r2SCAN predicts that orthorhombic Fe5Pt6Cu (Cmmm, orthorhombic) has a states at the Fermi level of 0.45 per eV per atom.

r2SCAN gives Y4TeSeS2 (P2/m) an elastic constant (C11) of 134 GPa, an elastic constant (C12) of 52.9 GPa, an elastic constant (C13) of 59.2 GPa, an elastic constant (C22) of 136 GPa, an elastic constant (C23) of 58.8 GPa and an elastic constant (C33) of 131 GPa.

r2SCAN predicts that orthorhombic Na2CuPdF8 (Cmmm, orthorhombic) has an energy above hull of 35 meV/atom, a cohesive energy of 3.55 eV/atom and a density of 3.88 g/cm³.

r2SCAN+rVV10 predicts that TlSrInCl6 (P-31c) has an electron mass (in the ab plane) of 2.0 m_e and an electron mass (along c) of 1.7 m_e.